Computed values

Calculations on YCuO3 (Pbcm) with GW (G0W0@r2SCAN) yield a calculated least direct gap of 2.57 eV, a calculated band gap with spin-orbit coupling of 2.30 eV and a calculated least direct gap with spin-orbit coupling of 2.56 eV.

Calculations on a film of cubic Au(111) on cubic PbSe(111) with r2SCAN+rVV10 with HSE06 band edges (remark: this method failed a lab check: a barrier's change between two metals on one substrate) yield an electron barrier of 0.18 eV and a hole barrier of -0.02 eV.

With HSE06+SOC, we obtain for p-type transport in SrCaSn₂O₆ (strontium calcium tin oxide) (No. 31) a Seebeck coefficient at 600 K (doping 1e+18 per cm³) of 786 μV/K, a Seebeck coefficient at 600 K (doping 1e+19 per cm³) of 588 μV/K, a Seebeck coefficient at 600 K (doping 1e+20 per cm³) of 390 μV/K and a Seebeck coefficient at 600 K (doping 1e+21 per cm³) of 198 μV/K.

Calculations on Y₇AuS₅ (yttrium gold sulfide) (No. 63) with r²SCAN yield a field gradient Vzz (Au) of -19.9 ×10²¹ V/m², a field gradient's asymmetry (Au) of 0.82, a quadrupole coupling size (Au) of 263 MHz and a highest NQR line (Au) of 145 MHz.

Calculations on the point defect Cr(Al) in glassy aluminum-oxygen (40 at.% Al and 60 at.% O) (arithmetic mean over sites) with r²SCAN (remark: the same calculation in HSE06 failed its lab check; a learned potential made the glass) yield a transition level above valence band (+3/+2) of -0.92 eV, a transition level above valence band (+2/+1) of -0.24 eV, a transition level above valence band (+1/0) of 0.91 eV, a transition level above valence band (0/-1) of 3.54 eV and a transition level above valence band (+3/+1) of -0.58 eV.

Calculations on C8H12HgN2S2 (C2/c) with r2SCAN+rVV10 yield a field gradient Vzz (Hg) of -39.1 ×10²¹ V/m² and a field gradient's asymmetry (Hg) of 0.63.

With r2SCAN with HSE06 band edges, we obtain for Ti on Al's site in Al2Si2O7 (C2/m) (in the growth that favours it most) (remark: The perfect crystal gains by a distortion that a defect or a carrier set off in another calculation, so it is probably unstable at 0 K, and these numbers are for the undistorted form; Its formation energy is below zero at every Fermi level, so either the crystal takes up this defect in bulk, or a competing phase that would limit it isn't listed) a formation energy with Fermi level at valence band top (charge 0) of -0.78 eV.

Calculations on intermetallic CsNa₃Hg (No. 11) with r²SCAN yield a field gradient Vzz (Hg) of -8.37 ×10²¹ V/m² and a field gradient's asymmetry (Hg) of 0.40.

With r²SCAN, we obtain for intermetallic Ca₈IrAu₂ (No. 8) a quadrupole coupling size (Au) of 239 MHz and a highest NQR line (Au) of 131 MHz.

With r2SCAN+SOC, we obtain for MnCrTe₃ (manganese chromium telluride) (No. 148) an orbital moments (spins along c, Mn) of 0.041 μB, an orbital moments (spins along c, Cr) of 0.015 μB, an orbital moments (spins along c, Te) of 0.038 μB, an orbital moments (spins along a, Mn) of 0.045 μB, an orbital moments (spins along a, Cr) of 0.016 μB and an orbital moments (spins along a, Te) of 0.035 μB.

Calculations on Ir-193 Moessbauer spectrometry of intermetallic Ir₃In₇ (No. 229) with r²SCAN yield a quadrupole splitting (Ir) of -2.13 mm/s, a field gradient Vzz (Ir) of -13.8 ×10²¹ V/m² and a field gradient's asymmetry (Ir) of 0.00.

With r2SCAN with HSE06 band edges, we obtain for the point defect S(O) in strontianite (strontium carbonate) (No. 62) (direct coordinates 0.1 0.25 0.59, Wyckoff symbol 4c) (remark: further charges may be stable) a zero phonon line (electron capture at charge +1) of 5.08 eV, a relaxation energy (electron capture at charge +1) of 1.04 eV, a mean phonon energy (electron capture at charge +1) of 75 meV, a lower bound on the Huang Rhys factor (electron capture at charge +1) of 13.9, a classical barrier to nonradiative capture (electron capture at charge +1) of 3.92 eV and an emission peak if radiative (electron capture at charge +1) of 4.04 eV.

With r2SCAN+SOC, we obtain for intermetallic CoNi₂Zn₄ (No. 139) an orbital moments (spins along [110], Co) of 0.053 μB.

Calculations on the point defect Mg(In) in InF₃ (indium fluoride) (No. 167) (at the chemical potential limit most favorable to the defect) with r2SCAN with HSE06 band edges (remark: further charges may be stable) yield a formation energy with Fermi level in mid gap of 0.87 eV.

Calculations on Cu₂ZnIn₂S₅ (copper zinc indium sulfide) (No. 8) with r²SCAN yield a rms displacement at 298 K (In, a) of 0.103 Å, a rms displacement at 298 K (In, b) of 0.102 Å, a rms displacement at 298 K (In, c) of 0.106 Å, a rms displacement at 298 K (S, a) of 0.099 Å, a rms displacement at 298 K (S, b) of 0.099 Å and a rms displacement at 298 K (S, c) of 0.098 Å.

Calculations on AgZn₂AlS₄ (silver zinc aluminum sulfide) (No. 121) with r²SCAN yield a hole polaron mass of 1.6 m_e.